{"compound": "the reaction H2O2* → 2 OH* on Rh(111) precovered with 1.9 (EtCp) per nm²", "system": "1.57 nm² cell", "method": "rev-vdW-DF2", "remark": "this method missed its lab check on clean surfaces' barriers; the top lies below the separated reactants or products", "activation barrier relative to the adsorbed reactant [eV]": -0.02, "reverse activation energy relative to the separately adsorbed products [eV]": 2.82}
{"compound": "MoO₂I₂(a) → MoOI₂(a) + O(a) on the Mo(321) surface with a preadsorbed hydrogen density of 10.8 atoms/nm²", "system": "A = 1.11 nm²", "method": "RPBE//rev-vdW-DF2", "remark": "the layer rearranges into a higher form than its reference, and a lower one may exist; it may split as it lands", "activation barrier relative to the adsorbed reactant [eV]": 0.41}
{"compound": "the reaction Ru(CH3)Cp(CO)2* → Ru(CH3)(CO)2* + (Cp)* on Ru(0001) precovered with 7.5 CO per nm²", "system": "1.59 nm² cell", "method": "optB88-vdW//rev-vdW-DF2", "remark": "the same calculation in rev-vdW-DF2 missed its lab check on clean surfaces' barriers; the barrier may be too high, as the path starts above the reactants' lowest state; the path may rise further; only an estimate, as no saddle converged", "activation barrier relative to the adsorbed reactant [eV]": 1.29, "TS energy vs. gas-phase reactant [eV]": -0.93}
{"compound": "the reaction Ir(C2H4)2(Cp)* → Ir(C2H4)(Cp)* + C2H4* on Ir(111) precovered with 3.7 NH per nm²", "system": "1.61 nm² cell", "method": "optB88-vdW//rev-vdW-DF2", "remark": "the same calculation in rev-vdW-DF2 missed its lab check on clean surfaces' barriers; the layer has a lower arrangement that the search missed; the search may have missed a lower arrangement of the layer; a lower path, on which other bonds change too, may exist; DFT didn't follow the whole path", "activation barrier relative to the adsorbed reactant [eV]": 1.84, "TS energy vs. gas-phase reactant [eV]": 0.74}